Task: estimate the r²SCAN with semicore states result for an O atom (bonded to 1 Ga and 2 Zn at 1.80 to 1.94 Å) in amorphous InGaZnO4 of low density (5.53 g/cm³) (defect-free, quenched sample 6) (remark: such values missed their lab check; a learned potential made the glass).
Answer: C_Q(¹⁷O) 5.38 MHz

Q: What does RPBE//rev-vdW-DF2 give for CH3CH2I adsorbed on Mo(110) precovered with 2.9 (CH3)3CN per nm² (1.75 nm² cell) (remark: the same calculation in rev-vdW-DF2 missed its lab check on clean surfaces; the clean surface's cell may differ in width)?
A: The shift in adsorption energy vs. the clean surface (positive if weaker) is 0.99 eV.

Task: estimate the transition-state theory on optB88-vdW//r²SCAN+rVV10 result for the reaction MoF5* + H2 → MoHF4* + HF on AlN(0001) with 0.75 ML NH2 and 0.25 ML NH3 on the surface Al atoms, after the reaction N-H* + MoF6 → N-MoF5* + HF (1.00 nm² surface unit cell, gas-phase pressure of 10 Pa) (remark: not checked against measurements; a lower path may exist; the polar slab has an unscreened field; the precursor's own reaction is doubtful; the reference surface relaxed to a lower form).
Answer: Arrhenius activation energy Ea with the adsorbed state as initial state, T = 250 °C 1.35 eV, lg(k/s⁻¹) for the reaction starting from the adsorbed state, 250 °C -3.3 and log10 of the reactive sticking probability at 250 °C -16.2

Q: What does r²SCAN+rVV10 give for the reaction HfCp(NMe2)3 → C11H22HfN3* + H* (by C-H scission; HfCp(NMe2)3 = (cyclopentadienyl)tris(dimethylamido)hafnium) at a full inhibitor layer of diethyl sulfide (bound by Et2S → C2H5S* + C2H5*; 2.5 per nm²), less one molecule per cell, on bare Ru(0001) (1.57 nm² cell)?
A: The Bader charge of the reacting Ru atom at the transition state is 0.07 e, the Bader charge of the reacting C atom at the transition state is -0.32 e and the Bader charge of the reacting H atom at the transition state is -0.01 e.

Q: What does HSE06 give for Na on W's site in free-standing monolayer 2H-WS2 (remark: such values missed their lab check)?
A: The (1+/0) CTL above the VBM is 0.23 eV, the (1+/0) CTL below the CBM is 2.13 eV, the ε(+1/0) vs. vacuum is -5.88 eV, the (0/1-) CTL above the VBM is 1.17 eV, the (0/1-) CTL below the CBM is 1.19 eV and the ε(0/-1) vs. vacuum is -4.94 eV.

Q: What does PBE0-D3(BJ)/SMD//B3LYP-D4 give for Ta–O bond cleavage in TaO(OH)2-OTaO(OH)2 (a cluster model of Ta2O5) by OH⁻ in aqueous solution (explicit solvation by 3 extra waters, 1 molar etchant, hydrolytic mechanism) (remark: this method missed its lab check; includes the metal's uptake of water; the metal may hold too few waters; forms with a further bridge, which can be much lower, were left out)?
A: The ΔG(separated reactants → reactant complex) at 25 °C is -100.5 kJ/mol, the Gibbs energy of activation Δ‡G from separated reactants (tantalum–oxygen bond cleavage, T = 25 °C) is -37.0 kJ/mol and the Gibbs free energy of the product complex relative to the separated reactants at 25 °C is -51.5 kJ/mol.

Q: What does RPBE//rev-vdW-DF2 give for atomic C coadsorbed with 6.0 preadsorbed O atoms per nm² on Rh(111) (cell cross-section 1.01 nm^2) (remark: the same calculation in rev-vdW-DF2 missed its lab check on clean surfaces)?
A: The reaction energy of formation from gaseous CH4 and gaseous H2 is 2.22 eV and the shift in adsorption energy vs. the clean surface (positive if weaker) is 0.46 eV.

Task: estimate the r²SCAN+rVV10 result for Ce-alloyed polar Pca2₁ HfO2 with Ce on 25% of cation sites (zero pressure, single Hf24Ce8O64 SQS realization, uniform (no nucleation or domain walls) switching via Pbcm with through-plane O displacement past the cations) (remark: not checked against measurements).
Answer: barrier height for polarization switching 149.1 meV per formula unit, energy of the switched state relative to the initial state, with the dopant sites unchanged 1.4 meV per formula unit and switched charge density along c divided by two (Ps) 75.5 μC/cm2

Q: What does optB88-vdW//r²SCAN+rVV10 give for the reaction [C6H6N]* + Hf(NMe2)4 → NMe2* + [C6H6N]Hf(NMe2)3 (Hf(NMe2)4 = tetrakis(dimethylamido)hafnium) at a full inhibitor layer of aniline (bound by aniline → C6H6N* + ½ H2; 4.5 per nm²) on bare TiN(100) (1.78 nm² cell) (remark: not checked against measurements; from a constrained structure, not a true saddle)?
A: The ETS − E(separated reactants) is 3.53 eV.

Q: What does HISS give for nitrogen incorporated in place of oxygen in an amorphous oxide of In, Ga and Zn in the atomic ratio 1:2:1 (O site with initial bond lengths O–Ga 1.84 and 1.93 Å, O–In 2.10 Å, O–Zn 2.30 Å, Fermi level at the CBM, chemical potentials from ½N2 and ½O2) (remark: a learned potential made the glass; not checked against measurements, and a related check on crystals missed; a single hole may be bound too weakly; one site in one model)?
A: The charged-state formation energy (q = 0) is 4.72 eV.

Q: What does transition-state theory with Eckart tunneling on ωB97M-V//ωB97X-D3(BJ) give for the gas-phase reaction Mo(cyclo[CH2CHCHCHCHCHCH])(CO)2 + Si(OH)2(OSiH3)2 → MoH(cyclo[CH2CHCHCHCHCHCH])(OSi(OH)(OSiH3)2)(CO)2 (second reactant: a molecular model of a geminal silanol; surface modeled: silica) (remark: not checked against measurements; overstated, as the saddle lies below the reactants)?
A: The log10 of the reaction efficiency k/k_coll at 100 °C in the high-pressure limit is -6.8, the log10 of the reaction efficiency k/k_coll at 200 °C in the high-pressure limit is -7.0, the log10 of the reaction efficiency k/k_coll at 300 °C in the high-pressure limit is -7.0 and the log10 of the reaction efficiency k/k_coll at 400 °C in the high-pressure limit is -7.1.

Task: estimate the HSE06 result for a Si dangling bond (backed by two Si and one O) near the interface of Al2O3 on Si(001) (0.6 Å into the Si from interface 2, the lower (001) face of Si against Al2O3, total charge 0, reaction: Si• + H2 → Si-H + H) (remark: one path at one site in one model; the released atom ends up bonded, not free; this method missed its lab check).
Answer: energy barrier from the initial state to the transition state 0.93 eV

Task: estimate the HSE06 result for an N dangling bond (backed by three Ga) near the interface of Si3N4 on the polar faces of GaN (1.0 Å into the GaN from interface 2, the N face, (000-1), of GaN against Si3N4) (remark: one site in one model; this method missed its lab check).
Answer: isotropic part of the 14N hyperfine tensor at the atom with the largest spin, charge state 0 35.5 MHz

Task: estimate the PBEsol result for a 2-atom Cu cluster on bare monoclinic ZrO2(-111) (lowest form found, unreacted with the surface) (remark: the same calculation in r2SCAN+rVV10 missed its lab check).
Answer: −E_form per atom of the adsorbed cluster, relative to isolated adatoms (positive = stable) 0.97 eV, adatom detachment energy (one atom, final state an isolated adatom) 1.94 eV, energy per atom above the bulk-metal reference 1.66 eV and E_bind per atom, free-atom reference (positive = stable) 2.41 eV

Task: estimate the r²SCAN on r²SCAN+rVV10 geometries result for a surface Si atom (bonded to 3 Si, and to Cl of the adsorbate; 1.7 Å below the adsorbate-free surface's top heavy atom) beside reacted SiH2Cl2 (split into ClH4NSi (with NH2 from the slab, with no bond to the surface) and Cl (on Si)) on (NH2 + H)/Si(100)-(2×1) (one pair per dimer, all NH2 on one side of the row) (adsorbed at an areal density of 0.85/nm²) (remark: other products may be lower).
Answer: Si Bader charge (ground state) 0.42 e and atoms-in-molecules (AIM) charge on Si with the core vacancy present and its charge counted -0.58 e

Task: estimate the r²SCAN result for an O atom (bonded to 2 In and 1 Ga; to 2 In and 2 Ga without the defect; 2.46 Å from the defect) at an O vacancy holding one H (charge +1; as H on metal; the missing O was bonded to 3 In and 1 Ga; nearest metals Ga at 1.8 Å, In at 2.3 Å, In at 2.4 Å, In at 2.8 Å and In at 3.7 Å) in a-InGaO (In:Ga = 3:1) (remark: such values missed their lab check; a learned potential made the glass).
Answer: C_Q(¹⁷O) 5.47 MHz and EFG asymmetry parameter η 0.46

Task: estimate the PBEsol ΔSCF on r²SCAN+rVV10 geometries result for a Ge atom (bonded to 4 H, and to 2 Si and 2 Ti of the surface) of intact adsorbed GeH4 on bare C54-TiSi2(001) (coverage 0.64 per nm²) (remark: its lab check passed, but had no case like this; the thin slab distorts; the surface is metastable, as it has a lower form; partly dissociated, with a bond stretched by over 18%; a 3p hole stands in for the 3d one; at best metastable, as a reacted form is lower).
Answer: germanium 3d5/2 electron binding energy below the Fermi level after calibration against a single experimental peak 29.91 eV

Q: What does PBEsol ΔSCF on r²SCAN+rVV10 geometries give for an Al atom (bonded to 3 C, and to O of the surface) of intact adsorbed AlMe3 on OH-terminated amorphous HfO2 (6.7 OH nm⁻²) (adsorbed at an areal density of 0.84/nm²) (remark: not checked against measurements; one small patch, and a learned potential made the glass; a bond of the surface opens)?
A: The Al 2p3/2 chemical shift referenced to Al bonded to 3 C in trimethylaluminum (TMA) vapor is -2.26 eV.

Q: What does HISS give for an O vacancy near the interface of amorphous SiO2 on amorphous InGaZnO4 (model 2) (2.3 Å into the amorphous InGaZnO4 from interface 1, at a site bonded to 1 Ga + 1 In + 1 Zn, Fermi level at the VBM of amorphous InGaZnO4, against O2 molecules) (remark: one site in one model; includes a wider rearrangement of the stack; not checked against measurements)?
A: The ΔHf (q = 0) is 4.37 eV.

Task: estimate the rev-vdW-DF2//r²SCAN+rVV10 result for the reaction SiCl4(g) → SiCl3* + Cl* (dissociative adsorption; SiCl3 goes to the C atom and Cl to the Si atom) at two bonded surface atoms (bare Si and bare C) on 4H-SiC(11-20) with all other sites capped by H (periodic surface cell, 1.07 nm²) (remark: not checked against measurements).
Answer: ΔE_ads before reaction (negative if bound) -0.44 eV and reaction energy relative to the separated reactants -1.46 eV

Q: What does RPBE//rev-vdW-DF2 give for the decomposition CO2* → CO* + O* over Si-terminated IrSi(011), indexed with b < a < c (remark: not checked against measurements)?
A: The reaction energy E_rxn, non-interacting separate adsorbates is 0.39 eV.

Task: estimate the ωB97M-V//ωB97X-D3(BJ) result for the gas-phase dissociation AlH2Cl⁻ → AlHCl⁻ + H (remark: not checked against measurements).
Answer: 0 K dissociation energy 2.45 eV

Task: estimate the PBEsol + Boltzmann transport with a constant mean free path result for LaPt2Si2 (space group P4/nmm) (r2SCAN structure) (remark: not checked against measurements).
Answer: transverse Lorentz-force magnetoresistance Δρ/ρ (mean over three axes, B × MFP = 100 T nm) 2.8 %, transverse Lorentz-force magnetoresistance Δρ/ρ (mean over three axes, B × MFP = 1000 T nm) 62 %, orbital Δρ/ρ (B ∥ I, three-axis average, Bℓ = 100 T nm) 1.0 % and orbital Δρ/ρ (B ∥ I, three-axis average, Bℓ = 1000 T nm) 16 %

Task: estimate the optB88-vdW//rev-vdW-DF2 result for the elementary step cyclo[CH(SiI3)CHCHCHCH]* ⟶ cyclo[CH(SiI2)CHCHCHCH]* + I* on the Ni-terminated (100) facet of δ-Ni2Si in the cell setting b < a < c (remark: the same calculation in rev-vdW-DF2 missed its lab check).
Answer: activation barrier relative to the adsorbed reactant 0.06 eV and Ea,app (from the gas-phase reactant) -2.57 eV

Task: estimate the ωB97M-V//r²SCAN+rVV10 result for the reaction O-Zr(NMe2)3* + H → O-Zr(NMe2)2* + HNMe2 (ligand's removal by a hydrogen atom; following O-H* + Zr(NMe2)4 → O-Zr(NMe2)3* + HNMe2; the grafted Zr is bonded to one O and one OH of the surface) on α-cristobalite SiO2(101) with 4.9 single silanols per nm² (1.63 nm² cell) (remark: not checked against measurements; a lower path may exist; other bonds change too).
Answer: Ea,rev (from adsorbed products) 1.59 eV and overall energy barrier including desorption (largest rise from any state to a later one) 0.63 eV

Task: estimate the HSE06 on r²SCAN geometries result for an O atom (bonded to 3 Zn; 2.95 Å from the defect) at interstitial H (charge -1; as a hydroxyl; nearest metals Zn at 2.4 Å, Ga at 2.4 Å, Zn at 2.4 Å, Zn at 2.7 Å and Zn at 2.7 Å) in amorphous Ga-Zn oxide (Ga:Zn = 1:2) (remark: such values missed their lab check; a learned potential made the glass; metals trap two of the electrons, and in HSE06 such forms are almost never as stable as charge +1).
Answer: C_Q(¹⁷O) 5.30 MHz

Q: What does r²SCAN-D4//ωB97X-D3(BJ) give for the gas-phase dissociative electron attachment e⁻ + Ta(iPr)Cl4 → Ta(iPr)Cl3 + Cl⁻ (remark: not checked against measurements)?
A: The thermodynamic threshold (T = 0 K) is 0.39 eV.

Q: What does r²SCAN+rVV10 give for one HF molecule in non-crystalline SiOCN with 11 atom % H (represented by Si40O40N18C10H14) (most stable location in one simulation box, center-to-nearest-atom distance in undisturbed glass: 2.15 Å, shortest contact: H···O 1.58 Å) (remark: not checked against measurements; the glass is a bond-switching model; for the intact gas, which may also react with the glass)?
A: The E_sol (vs. free gas, < 0 if bound) is -0.66 eV and the zero-point energy (ZPE) contribution to the energy of solution is 0.08 eV.

Task: estimate the PBEsol result for the band of the rock of NH2 bonded to N (mixed with the bend of NH bonded to Mo and N; one mode per cell) at the reacting site after the step N-MoF5* + N2H4 → N-MoF4(NHNH2)* + HF (earlier: MoF6 binds at N-H and loses F as HF; one surface proton had also moved) on β-Si3N4(0001) with 6.0 NH2/nm² and 6.0 NH/nm² (supercell cross-section 1.5 nm²) (remark: such values missed their lab check in r2SCAN+rVV10; the product may have lower forms).
Answer: ν̃_harm 1165 cm^-1

Task: estimate the B2GP-PLYP-D3(BJ)//ωB97X-D3(BJ) result for the gas-phase dissociative ionization e⁻ + AlMe(NEtMe) → Al(NEtMe)⁺ + CH3 + 2 e⁻ (remark: not checked against measurements).
Answer: thermodynamic threshold (T = 0 K) 9.34 eV

Q: What does PBEsol on rescaled r²SCAN geometries (VASP) give for zinc replacing gallium at the intrinsic stacking fault on the (111) plane in gallium phosphide (space group F-43m, no. 216) (charge state -1, relative to its bulk site on the lower-energy side of the polar fault) (remark: not checked against measurements; uncertain by about 0.005 eV from the potential step across the fault)?
A: The E_seg (hexagonal stacking, 0.4 Å from the fault midplane toward the cation face) is 0.015 eV and the relative energy of the site in a hexagonally stacked layer 2.8 Å from the fault centre towards the anion-terminated face is 0.007 eV.

Q: What does transition-state theory on rev-vdW-DF2//r²SCAN+rVV10 give for the reaction OH* + BuSH → SBu* + H2O (BuSH = butanethiol) on Si0.5Ge0.5(100), with OH on each dimer's Si and H on its Ge, on alternate sides of the row (1.22 nm² surface unit cell, gas-phase pressure of 10 Pa) (remark: this method missed its lab check on sticking probabilities; one random arrangement of the alloy; with estimated vibrations)?
A: The Arrhenius activation energy Ea with the adsorbed state as initial state, T = 250 °C is 1.26 eV, the lg(k/s⁻¹) for the reaction starting from the adsorbed state, 250 °C is -0.6, the common logarithm of the rate coefficient for the reverse process (per second) at 250 °C is 2.0 and the log10 of the reactive sticking probability at 250 °C is -12.7.